Calculated properties

Compound & Theory & Remark & Result \\
\hline
isolated Ni adatom on Rh(111) at an A step (square microfacet) & transition-state theory on RPBE with PBEsol's prefactor & the same calculation in r2SCAN+rVV10 missed its lab check on barriers; only a scale, as the barrier is under 3 kT & k$_{terrace}$ per path for hopping (T = 400 °C) 2.1e+11 s⁻¹ \\
isolated Sn adatom on Pt(111) at an A step (square microfacet) & transition-state theory on r2SCAN+rVV10 with PBEsol's prefactor & this method missed its lab check on barriers; the slab's magnetism may be an artefact & k$_{terrace}$ per path for hopping (T = 25 °C) 6.9e+08 s⁻¹; k$_{terrace}$ per path for hopping (T = 100 °C) 3.3e+09 s⁻¹; k$_{terrace}$ per path for hopping (T = 250 °C) 2e+10 s⁻¹; k$_{terrace}$ per path for hopping (T = 400 °C) 5.4e+10 s⁻¹ \\
isolated Cu atom adsorbed at the B-type ledge of Ti(0001) (triangular microfacet geometry) & transition-state theory on r2SCAN+rVV10 with PBEsol's prefactor & this method missed its lab check on barriers & k$_{terrace}$ per path for hopping (T = 25 °C) 3.8e+10 s⁻¹; k$_{terrace}$ per path for hopping (T = 100 °C) 8.2e+10 s⁻¹ \\